{"formula": "HCOOH on fluorinated wurtzite ZnO(10-10) with 11.9 F/nm²", "case": "coverage 0.75 per nm², reacted: split into CHO2 (on Zn) and H (on O), 1 O-H bond opened", "xc": "HSE06-D3//r2SCAN+rVV10", "remark": "not checked against measurements; the surface is metastable, as it has a lower form; other products may be lower", "E_ads for reactive adsorption from the gas phase (negative if exothermic) [eV]": -1.06}
{"formula": "AlMe2(OiPr) adsorbed on bare bixbyite In2O3(111)", "case": "coverage 0.56 per nm², reacted: split into AlC4H10O (on In and O) and CH3 (on O), 1 Al-C bond opened", "xc": "r2SCAN+rVV10", "remark": "not checked against measurements; electrons probably enter the slab's conduction band, so it's sensitive to the cell and method; counts from the monomer, though the vapour can be largely dimers; other products may be lower", "E_ads for reactive adsorption from the gas phase (negative if exothermic) [eV]": -3.37}
{"formula": "Cl2 adsorption on Si(100)-2×1 with a single H on each atom of every dimer", "case": "coverage 0.85 per nm², reacted: split into 2 × Cl (on Si), 1 Cl-Cl bond opened", "xc": "r2SCAN+rVV10", "remark": "not checked against measurements; other products may be lower", "E_ads for reactive adsorption from the gas phase (negative if exothermic) [eV]": -3.66}
{"formula": "SiMe4 adsorbed on bare AlN(10-10)", "case": "coverage 1.08 per nm², reacted: split into SiC3H9 (on Al and N) and CH3 (on Al), 1 Si-C bond opened", "xc": "rev-vdW-DF2//r2SCAN+rVV10", "remark": "not checked against measurements; other products may be lower", "E_ads for reactive adsorption from the gas phase (negative if exothermic) [eV]": -1.99}